Simulation summary

VHfO4 in P2/c, no. 13 by SCAN0 => theoretical E_LUMO − E_HOMO 3.756 eV, maximum local spin moment 1.003 μ_B
chalcopyrite zinc tin diarsenide, niobium on the tin site, 1 of 8 replaced by WC => theoretical E_LUMO − E_HOMO 0.000 eV
zinc-blende gallium monoarsenide in F-43m, no. 216, antimony on the gallium site, doped with 12.5% antimony by hybrid DFT (HSE06) => theoretical E_LUMO − E_HOMO 0.000 eV
AuGa5Te8 in C2, Sb substituting for Te (site 2 of 4), 1 in 16 by hybrid DFT (HSE06) => theoretical E_LUMO − E_HOMO 0.000 eV